DFT-HSE06 predicts that the (Al_Ga–N_i) defect complex in wurtzite gallium(III) nitride (P6_3mc) (charge 0, spin 1/2, about C1 symmetry, nucleus: Ga with 4 N at 1.91 to 1.95 Å, 2.49 Å from the atom with the most spin) (remark: the isotropic part lacks core polarization) has an isotropic ⁶⁹Ga hyperfine coupling a of 170 MHz and an axial ⁶⁹Ga hyperfine coupling b (A∥ = a + 2b) of 19.7 MHz.